Calculated properties

YZnAsS in R-3m was studied in r2SCAN, where its arsenic 4p band centre (filled states only, valence band top at zero) equals -2.72 eV, its S 3p PDOS per atom integrated over occupied states equals 4.7 and its sulfur 3p band centre (filled states only, valence band top at zero) equals -3.09 eV.